Calculated properties

rev-vdW-DF2 predicts that the band of the twist of CH2 bonded to C and N (mixed with the rock of CH3 bonded to C; the lower in wavenumber of 2 such; one mode per cell) at the reacting site before the step O-H* + (O)2Hf(NEtMe)2* → (O)3Hf(NEtMe)* + HNEtMe (earlier: Hf(NEtMe)4 binds at O-H and loses NEtMe as HNEtMe, then the grafted group loses NEtMe as HNEtMe to another O-H) on amorphous SiO2 with 4.1 OH per nm² (1.5 nm² cell) (remark: such values missed their lab check in r2SCAN+rVV10; one small patch, and a learned potential made the glass) has a wave number (harmonic) of 1250 cm-1.